First-principles data

Within BEEF-vdW, an iodine dopant on a selenium site (next to 3 In) in In4SnSe8 in No. 160 (1-in-16 replacement) (remark: doubtful: it includes the strain energy of another functional's geometry) is found to have a substitution energy of -0.44 eV.
Within DFT (r2SCAN), the (100) surface of NbNiSi2 in P4/nmm (3.5 Å film) is found to have a net spin moment of 0.00 μB/atom.
The (010) surface of HfMoSb4 in Cm (7.2 Å film) was studied in DFT (LDA), where its vacuum work function equals 4.60 eV.
Within hybrid DFT (HSE06), yttrium fluoroselenide (YSeF) in No. 187 (remark: doubtful: it includes the strain energy of another functional's geometry) is found to have an E_f of -3.11 eV atom⁻¹.
A neutral native gallium interstitial in Ba2In3Ga4Sn in No. 115 (30-atom supercell) was studied in r2SCAN+D3(BJ)-ATM+SOC, where its N(E) within ~0.4 eV of E_F equals 0.296 states/eV per atom.
Within DFT (r2SCAN), the (110) surface of TaPt in Pmma (9.5 Å film) is found to have a vacuum work function of 4.47 eV.
A neutral selenium vacancy (next to 1 Be) in BeCdHg6Se8 in No. 111 (32-atom supercell) was studied in DFT-PBEsol, where its maximum displacement of a host atom from its unrelaxed position equals 0.882 Å.
Ti2Co3Al3 in P4mm was studied in DFT (r2SCAN), where its lattice parameter a equals 3.767 Å and its lattice constant c equals 7.402 Å.